| compound | case | method | remark | most stable charge with Fermi level in mid gap [e] |
|---|---|---|---|---|
| zinc-blende Ge$_{0.5}$Si$_{0.5}$ | $\mathrm{Na_{Ge}}$, using elemental reference phases for the atomic chemical potentials | r²SCAN with HSE06 band edges | not checked against measurements | 0.00 |